Computed values

[RPBE-D3//r2SCAN+rVV10] octafluorocyclobutane adsorbed on hydroxylated bixbyite Y2O3(111), with 3.1 bridging OH per nm², coverage 0.52 per nm², intact (remark: not checked against measurements): energy of adsorption, negative when adsorption is favorable = -0.27 eV
[RPBE//rev-vdW-DF2] MoCl3 adsorbed on Si-terminated Mo3Si(110) with 17.7 × 10¹⁴ atoms/cm² of predeposited Si, slab area 1.35 × 10⁻¹⁴ cm² per cell (remark: the same calculation in rev-vdW-DF2 missed its lab check on clean surfaces; the surface itself rearranges; an adsorbed state may be short-lived; the search may have missed a lower arrangement of the layer): Ead (negative = bound) = -2.27 eV, change in adsorption energy relative to the clean surface (positive = weaker binding) = 0.21 eV
[RPBE//rev-vdW-DF2] CH3CH(CH3)CH3 adsorbed on Al/Cu-terminated η2-CuAl(001) (axes b < c < a) (remark: the same calculation in rev-vdW-DF2 missed its lab check): Ead (negative = bound) = 0.17 eV, formation energy (reference species: CH4(g), H2(g)) = 2.54 eV
[rev-vdW-DF2] Ni(CO)4 adsorbed on Ni-terminated δ-Ni2Si(100) (axes b < a < c) precovered with 3.8 CO per nm², 1.05 nm² cell (remark: this method missed its lab check on clean surfaces; the layer rearranges into a higher form than its reference, and a lower one may exist; it may split as it lands): Ead (negative = bound) = -1.69 eV
[r2SCAN+rVV10//rev-vdW-DF2] atomic Cl adsorbed on PtSi(011) (indexed with b < a < c, Si termination) pre-dosed to 3.8 CH2CHCH2 per nm², slab area 1.58 × 10⁻¹⁴ cm² per cell (remark: the same calculation in rev-vdW-DF2 missed its lab check on clean surfaces): Ead (negative = bound) = -3.64 eV, change in adsorption energy relative to the clean surface (positive = weaker binding) = 0.36 eV
[RPBE//rev-vdW-DF2] Si2Cl6 adsorbate on the NiSi(111) slab with mixed Ni–Si termination and a pre-existing Cl adlayer of 5.2 atoms/nm², slab area 1.16 × 10⁻¹⁴ cm² per cell (remark: the same calculation in rev-vdW-DF2 missed its lab check on clean surfaces): Ead (negative = bound) = 0.33 eV, change in adsorption energy relative to the clean surface (positive = weaker binding) = -0.06 eV
[rev-vdW-DF2//r2SCAN+rVV10] ZrCl4 adsorbed on GaN(0001), with H on three in four of the top Ga atoms, coverage 0.95 per nm², intact (remark: not checked against measurements; the slab has an unscreened polarization field; a bond of the surface opens): energy of adsorption, negative when adsorption is favorable = -1.81 eV
[r2SCAN+rVV10//rev-vdW-DF2] Al(CH3)3(ads) on Ru(0001) with an initial acetylacetonate coverage of 2.5 per nm², 1.59 nm² cell, acac: acetylacetonate (remark: the same calculation in rev-vdW-DF2 missed its lab check on clean surfaces; an adsorbed state may be short-lived): Ead (negative = bound) = -1.23 eV
[r2SCAN+rVV10//rev-vdW-DF2] RhCl(CO)2 adsorbed on Si-terminated MnP-type RhSi(011) (axes b < a < c) precovered with 12.6 H per nm², 1.58 nm² cell (remark: the same calculation in rev-vdW-DF2 missed its lab check on clean surfaces; the layer rearranges into a higher form than its reference, and a lower one may exist; it may split as it lands): Ead (negative = bound) = -2.58 eV, change in adsorption energy relative to the clean surface (positive = weaker binding) = 1.25 eV
[rev-vdW-DF2//r2SCAN+rVV10] NH2 on fluorinated anatase TiO2(001) exposing 4.7 terminal F per 100 Å², intact molecule, surface coverage 0.78 nm^-2 (remark: not checked against measurements; the real surface's reconstruction is left out): energy of adsorption, negative when adsorption is favorable = -0.96 eV
[r2SCAN+rVV10] HBr on a (2×2)-O overlayer at fcc hollows on Pt(111), θ_O = 1/4 ML, intact molecule, surface coverage 0.94 nm^-2 (remark: not checked against measurements; at best metastable, as a reacted form is lower in r2SCAN+rVV10): energy of adsorption, negative when adsorption is favorable = -0.59 eV
[optB88-vdW//rev-vdW-DF2] HI adsorbed on Rh(111) precovered with 3.0 PF3 per nm², 1.01 nm² cell (remark: the same calculation in rev-vdW-DF2 missed its lab check on clean surfaces): Ead (negative = bound) = -0.89 eV